Computed values

At the HISS + transition-state theory with r2SCAN prefactors level, substitutional H on an O site (H_O) in low-density amorphous InGaZnO4 (5.24 g/cm³) (averaged across sites) (remark: a learned potential made the glass; not checked against measurements) shows a log10 of the lowest-barrier hop's rate per second (charge +1, from H on metal to a hydroxyl, at 100 °C) of -6.7, a log10 of the lowest-barrier hop's rate per second (charge +1, from H on metal to a hydroxyl, at 250 °C) of -1.0 and a log10 of the lowest-barrier hop's rate per second (charge +1, from H on metal to a hydroxyl, at 400 °C) of 2.2.